Computed values

- La4Sc(101) slab in #139, film thickness 7.2 Å: r²SCAN mean nearest-neighbor separation 3.384 Å, film thickness (nucleus to nucleus) 6.457 Å, minimum nearest-neighbour distance 3.184 Å